First-principles data

BaNi2P2 (I4/mmm), at 3 GPa
functional: CHGNet 0.3.0 (machine-learned potential)
remark: without LO-TO splitting
highest phonon wavenumber at q = 0 (without LO–TO splitting): 277 1/cm

Bi2S2Se (R-3m), -0.8% uniaxial strain parallel to [1-100]
functional: HSE06+D3(BJ)
remark: without LO-TO splitting
highest phonon wavenumber at q = 0 (without LO–TO splitting): 275 1/cm

SOF2 (thionyl difluoride) (P1)
functional: DFT (LDA)
remark: without LO-TO splitting
highest phonon wavenumber at q = 0 (without LO–TO splitting): 1237 1/cm

GeSi5C5Sn (P3m1), +0.8% biaxial strain in the (0001) plane
functional: PET-MAD-S 1.6 (machine-learned potential)
remark: without LO-TO splitting
highest phonon wavenumber at q = 0 (without LO–TO splitting): 907 1/cm

MgHg3ZnTe5 (R3m), uniaxial [11-20] strain of +2.4%, laterally clamped
functional: DFT-r2SCAN
remark: doubtful: differences from other cells or methods may come from unequal k-meshes, smearings or other settings; without LO-TO splitting
highest phonon wavenumber at q = 0 (without LO–TO splitting): 253 1/cm

Sc3Hf2AlRh6 (Immm), biaxially strained by -3.6% in the (010) plane
functional: MACE-MPA-0 (machine-learned potential)
remark: without LO-TO splitting
highest phonon wavenumber at q = 0 (without LO–TO splitting): 292 1/cm

Ir2Ag5 (C2/m)
functional: DFT-r2SCAN
remark: without LO-TO splitting
highest phonon wavenumber at q = 0 (without LO–TO splitting): 192 1/cm

Ti2Mo2C3 (C2/m), biaxially strained by +2.25% in the (001) plane, cell otherwise fixed
functional: DFT-r2SCAN
remark: without LO-TO splitting
highest phonon wavenumber at q = 0 (without LO–TO splitting): 693 1/cm